Simulation summary

When Br in place of one Nb atom in the top plane of the Nb(110) surface (Br relaxes off the site) is calculated with r²SCAN+rVV10 on rescaled rev-vdW-DF2 geometries (remark: the same calculation in rev-vdW-DF2 missed its lab check on pure metals; metastable, as the impurity lies lower away from the site), the substitution energy ΔE$_{sub}$ (Br source: HBr gas minus 0.5 H$_{2}$, Nb sink: solid Nb) is -1.66 eV and the E$_{seg}$ (vs. equivalent site 4.6 Å deep, negative when this site is preferred) is -3.23 eV.

We ran r²SCAN+rVV10 on rescaled rev-vdW-DF2 geometries on Al in place of one Cu atom 1.0 Å below the Al-terminated θ-CuAl2(001) surface (remark: the same calculation in rev-vdW-DF2 missed its lab check on pure metals; run without spin, though it may be magnetic) and found that its substitution energy of Al for Cu relative to bulk Al and bulk Cu is 0.80 eV and its E$_{seg}$ (vs. equivalent site 3.5 Å deep, negative when this site is preferred) is -0.20 eV.